Ca3Mg2Cu2As4 [P-3m1], carriers: electrons; full matrix elements in PBEsol, on HSE06's bands; mobility of electrons from a full-matrix-element calculation: 110 cm² V⁻¹ s⁻¹
Y₅Si₃O₁₂N [P2₁/m, no. 11]; HSE06; calculated bandgap: 5.76 eV
GaAl3O6 [Pna21]; r2SCAN; lattice contribution to the thermal conductivity along a at 300 K (Boltzmann transport, r2SCAN functional): 7.61 W/(m K); κL along b at 300 K (r2SCAN, phonon BTE): 6.06 W/(m K); c-axis lattice thermal conductivity at 300 K from the Boltzmann transport equation with r2SCAN: 6.10 W/(m K); mean free path above which phonons carry half of the heat at 300 K (Boltzmann transport, r²SCAN): 37.7 nm; lattice contribution to the thermal conductivity at 300 K (directional average, single isotope per element, r2SCAN + BTE): 6.64 W/(m K); relative weight of four-phonon processes in the scattering of heat-conducting phonons at 300 K (r2SCAN Boltzmann transport): 13.5 %
Sc₂Fe₃Co [P4₃32, no. 212]; r²SCAN, Reuss's bound at 300 K; BR (300 K, r2SCAN): 123.5 GPa
Sr₈Zr₂Ta₁₉Fe₁₉Co₂Sb₂₁S₈ [P3m1, no. 156]; r2SCAN; heat of formation: -0.67 eV per atom
CuPdO2 [Pmmm]; r²SCAN+U; heat of formation: -0.71 eV per atom
Rb10Pt9S14 [R3m]; HSE06; calculated bandgap: 2.04 eV
2H-CuAlO₂, temperature: 300, grain: 1000; Boltzmann equation in r²SCAN; orientation-averaged phonon thermal conductivity at 300 K from r²SCAN Boltzmann transport calculations: 63.65 W/(m K); smallest principal value of the lattice thermal conductivity tensor at 300 K from the Boltzmann transport equation with r²SCAN: 55.61 W/(m K); r2SCAN Boltzmann-transport lattice thermal conductivity anisotropy (highest/lowest direction) at 300 K: 1.43; mean fractional phonon linewidth at T = 300 K from r²SCAN Boltzmann transport calculations: 1.39 %; proportion of κL due to wave-like phonon tunnelling at 300 K (Boltzmann equation, r2SCAN): 0.35 %; average lattice thermal conductivity at 300 K for a grain size of 1000 nm (BTE, r2SCAN): 49.92 W/(m K) [observed: CuAlO2 (delafossite, R-3m): thermal conductivity 3.5 W/(m K) (298 K, bulk material)]